MgGeB2O6 (C2/c, monoclinic) by r2SCAN shifted to the HSE06 gap => onset of direct absorption at 1 per μm 6.60 eV, theoretical onset above band gap 0.88 eV, onset of direct absorption at 10 per μm 7.47 eV, direct absorption at 589 nm 0.00 per μm, efficiency of an ideal solar cell 0.5 μm thick by direct absorption 0.0 %
CsAlThS4 (P21/m, monoclinic) by r2SCAN+rVV10 shifted to the HSE06 gap => onset of direct absorption at 1 per μm 3.66 eV, theoretical onset above band gap 0.43 eV, onset of direct absorption at 10 per μm 4.03 eV, direct absorption at 589 nm 0.00 per μm, efficiency of an ideal solar cell 0.5 μm thick by direct absorption 0.7 %
Na3LiBe2H8 (P-3m1) by r2SCAN shifted to the HSE06 gap => onset of direct absorption at 1 per μm 6.35 eV, theoretical onset above band gap 0.53 eV, onset of direct absorption at 10 per μm 6.65 eV, direct absorption at 589 nm 0.00 per μm, efficiency of an ideal solar cell 0.5 μm thick by direct absorption 0.0 %
GaN by r2SCAN shifted to the HSE06 gap => onset of direct absorption at 1 per μm 3.22 eV, theoretical onset above band gap 0.02 eV, onset of direct absorption at 10 per μm 4.20 eV, direct absorption at 589 nm 0.00 per μm, efficiency of an ideal solar cell 0.5 μm thick by direct absorption 2.7 %
Rb3IrF6 (C2/m, monoclinic) by r2SCAN shifted to the HSE06 gap => onset of direct absorption at 1 per μm 4.85 eV, theoretical onset above band gap 0.20 eV, onset of direct absorption at 10 per μm 8.86 eV, direct absorption at 589 nm 0.00 per μm, efficiency of an ideal solar cell 0.5 μm thick by direct absorption 0.0 %
MgSn2Br6 (C2/m, monoclinic) by r2SCAN+rVV10 shifted to the HSE06 gap => onset of direct absorption at 1 per μm 3.40 eV, theoretical onset above band gap 0.13 eV, onset of direct absorption at 10 per μm 4.01 eV, direct absorption at 589 nm 0.00 per μm, efficiency of an ideal solar cell 0.5 μm thick by direct absorption 1.6 %
MgHPO3·6H2O (R3, rhombohedral) by r2SCAN+rVV10 shifted to the HSE06 gap => onset of direct absorption at 1 per μm 8.17 eV, theoretical onset above band gap 0.62 eV, onset of direct absorption at 10 per μm 8.55 eV, direct absorption at 589 nm 0.00 per μm, efficiency of an ideal solar cell 0.5 μm thick by direct absorption 0.0 %
CsGdMo2O8 (P2/c, monoclinic) by r2SCAN shifted to the HSE06 gap => onset of direct absorption at 1 per μm 5.30 eV, theoretical onset above band gap 0.24 eV, onset of direct absorption at 10 per μm 5.47 eV, direct absorption at 589 nm 0.00 per μm, efficiency of an ideal solar cell 0.5 μm thick by direct absorption 0.0 %
SbO2F (Pnna) by r2SCAN shifted to the HSE06 gap => onset of direct absorption at 1 per μm 3.79 eV, theoretical onset above band gap 0.27 eV, onset of direct absorption at 10 per μm 4.88 eV, direct absorption at 589 nm 0.00 per μm, efficiency of an ideal solar cell 0.5 μm thick by direct absorption 0.3 %
K2B12F12·2H2O (P21/c, monoclinic) by r2SCAN shifted to the HSE06 gap => onset of direct absorption at 1 per μm 7.97 eV, theoretical onset above band gap 3.97 eV, onset of direct absorption at 10 per μm 8.23 eV, direct absorption at 589 nm 0.00 per μm, efficiency of an ideal solar cell 0.5 μm thick by direct absorption 0.0 %
Eu2GeB2O8 (Pbcn, orthorhombic) by r2SCAN shifted to the HSE06 gap => onset of direct absorption at 1 per μm 3.16 eV, theoretical onset above band gap 0.02 eV, onset of direct absorption at 10 per μm 3.30 eV, direct absorption at 589 nm 0.00 per μm, efficiency of an ideal solar cell 0.5 μm thick by direct absorption 3.0 %
NaSr2NpO6 (P21/c) by r2SCAN shifted to the HSE06 gap => onset of direct absorption at 1 per μm 3.27 eV, theoretical onset above band gap 0.09 eV, onset of direct absorption at 10 per μm 4.39 eV, direct absorption at 589 nm 0.00 per μm, efficiency of an ideal solar cell 0.5 μm thick by direct absorption 1.6 %
stibioclaudetite (SbAsO3) by r2SCAN+rVV10 shifted to the HSE06 gap => onset of direct absorption at 1 per μm 4.61 eV, theoretical onset above band gap 0.11 eV, onset of direct absorption at 10 per μm 4.86 eV, direct absorption at 589 nm 0.00 per μm, efficiency of an ideal solar cell 0.5 μm thick by direct absorption 0.0 %
Sr2YCu2CoO7 (Ima2) by r2SCAN+U shifted to the HSE06 gap => onset of direct absorption at 1 per μm 2.98 eV, theoretical onset above band gap 0.16 eV, onset of direct absorption at 10 per μm 3.38 eV, direct absorption at 589 nm 0.00 per μm, efficiency of an ideal solar cell 0.5 μm thick by direct absorption 4.3 %
C8H7FO2 (P21/c, monoclinic) by r2SCAN+rVV10 shifted to the HSE06 gap => onset of direct absorption at 1 per μm 3.77 eV, theoretical onset above band gap 0.33 eV, onset of direct absorption at 10 per μm 3.87 eV, direct absorption at 589 nm 0.00 per μm, efficiency of an ideal solar cell 0.5 μm thick by direct absorption 0.3 %
γ-LiFeO2 by r2SCAN+U shifted to the HSE06 gap => onset of direct absorption at 1 per μm 3.55 eV, theoretical onset above band gap 0.13 eV, onset of direct absorption at 10 per μm 3.70 eV, direct absorption at 589 nm 0.00 per μm, efficiency of an ideal solar cell 0.5 μm thick by direct absorption 1.0 %
C7H5ONS (P21, monoclinic) by r2SCAN+rVV10 shifted to the HSE06 gap => onset of direct absorption at 1 per μm 4.32 eV, theoretical onset above band gap 0.24 eV, onset of direct absorption at 10 per μm 4.32 eV, direct absorption at 589 nm 0.00 per μm, efficiency of an ideal solar cell 0.5 μm thick by direct absorption 0.0 %
RbKCl2F8 (I-4, tetragonal) by r2SCAN shifted to the HSE06 gap => onset of direct absorption at 1 per μm 5.54 eV, theoretical onset above band gap 0.18 eV, onset of direct absorption at 10 per μm 6.25 eV, direct absorption at 589 nm 0.00 per μm, efficiency of an ideal solar cell 0.5 μm thick by direct absorption 0.0 %
Pb2YSbO6 (C2/m, monoclinic) by r2SCAN shifted to the HSE06 gap + SOC => onset of direct absorption at 1 per μm 3.24 eV, theoretical onset above band gap 0.19 eV, onset of direct absorption at 10 per μm 4.02 eV, direct absorption at 589 nm 0.00 per μm, efficiency of an ideal solar cell 0.5 μm thick by direct absorption 2.3 %
RbH5P2O8 (C2/c, monoclinic) by r2SCAN shifted to the HSE06 gap => onset of direct absorption at 1 per μm 8.55 eV, theoretical onset above band gap 0.93 eV, onset of direct absorption at 10 per μm 9.30 eV, direct absorption at 589 nm 0.00 per μm, efficiency of an ideal solar cell 0.5 μm thick by direct absorption 0.0 %
Dy2O2S (P-3m1, trigonal) by r2SCAN shifted to the HSE06 gap (remark: 4f levels left out) => onset of direct absorption at 1 per μm 4.79 eV, theoretical onset above band gap 0.70 eV, onset of direct absorption at 10 per μm 5.50 eV, direct absorption at 589 nm 0.00 per μm, efficiency of an ideal solar cell 0.5 μm thick by direct absorption 0.0 %
CuZn2AlS4 (I-42m, tetragonal) by r2SCAN shifted to the HSE06 gap => onset of direct absorption at 1 per μm 3.22 eV, theoretical onset above band gap 0.14 eV, onset of direct absorption at 10 per μm 4.31 eV, direct absorption at 589 nm 0.00 per μm, efficiency of an ideal solar cell 0.5 μm thick by direct absorption 2.7 %
C9H12N4O4S (P-1) by r2SCAN+rVV10 shifted to the HSE06 gap => onset of direct absorption at 1 per μm 3.99 eV, theoretical onset above band gap 0.08 eV, onset of direct absorption at 10 per μm 4.17 eV, direct absorption at 589 nm 0.00 per μm, efficiency of an ideal solar cell 0.5 μm thick by direct absorption 0.0 %
Li2Dy2HfS6 (C2/m, monoclinic) by r2SCAN shifted to the HSE06 gap (remark: 4f levels left out) => onset of direct absorption at 1 per μm 3.39 eV, theoretical onset above band gap 0.72 eV, onset of direct absorption at 10 per μm 3.68 eV, direct absorption at 589 nm 0.00 per μm, efficiency of an ideal solar cell 0.5 μm thick by direct absorption 1.5 %
Sr2Zn7F18 (P-1, triclinic) by r2SCAN shifted to the HSE06 gap => onset of direct absorption at 1 per μm 7.51 eV, theoretical onset above band gap 0.84 eV, onset of direct absorption at 10 per μm 8.33 eV, direct absorption at 589 nm 0.00 per μm, efficiency of an ideal solar cell 0.5 μm thick by direct absorption 0.0 %
CsTl3Cl4 (Cmmm, orthorhombic) by r2SCAN+rVV10 shifted to the HSE06 gap => onset of direct absorption at 1 per μm 3.70 eV, theoretical onset above band gap 0.05 eV, onset of direct absorption at 10 per μm 4.43 eV, direct absorption at 589 nm 0.00 per μm, efficiency of an ideal solar cell 0.5 μm thick by direct absorption 0.5 %
KNaCmNbO5 (P4/nmm) by r2SCAN shifted to the HSE06 gap => onset of direct absorption at 1 per μm 5.06 eV, theoretical onset above band gap 0.87 eV, onset of direct absorption at 10 per μm 5.45 eV, direct absorption at 589 nm 0.00 per μm, efficiency of an ideal solar cell 0.5 μm thick by direct absorption 0.0 %
La3CuGeS7 (P63, hexagonal) by r2SCAN shifted to the HSE06 gap => onset of direct absorption at 1 per μm 3.12 eV, theoretical onset above band gap 0.41 eV, onset of direct absorption at 10 per μm 3.44 eV, direct absorption at 589 nm 0.00 per μm, efficiency of an ideal solar cell 0.5 μm thick by direct absorption 3.2 %
MnZrO3 (R-3, rhombohedral) by r2SCAN+U shifted to the HSE06 gap => onset of direct absorption at 1 per μm 4.68 eV, theoretical onset above band gap 0.08 eV, onset of direct absorption at 10 per μm 4.77 eV, direct absorption at 589 nm 0.00 per μm, efficiency of an ideal solar cell 0.5 μm thick by direct absorption 0.0 %
CsAgBaBr4 (P21/m) by r2SCAN+rVV10 shifted to the HSE06 gap => onset of direct absorption at 1 per μm 4.42 eV, theoretical onset above band gap 0.27 eV, onset of direct absorption at 10 per μm 5.45 eV, direct absorption at 589 nm 0.00 per μm, efficiency of an ideal solar cell 0.5 μm thick by direct absorption 0.0 %
Sr4Ti3O10 (I4/mmm, tetragonal) by r2SCAN shifted to the HSE06 gap => onset of direct absorption at 1 per μm 3.92 eV, theoretical onset above band gap 0.56 eV, onset of direct absorption at 10 per μm 4.26 eV, direct absorption at 589 nm 0.00 per μm, efficiency of an ideal solar cell 0.5 μm thick by direct absorption 0.2 %
C13H13N (P21, monoclinic) by r2SCAN+rVV10 shifted to the HSE06 gap => onset of direct absorption at 1 per μm 4.11 eV, theoretical onset above band gap 0.06 eV, onset of direct absorption at 10 per μm 4.11 eV, direct absorption at 589 nm 0.00 per μm, efficiency of an ideal solar cell 0.5 μm thick by direct absorption 0.0 %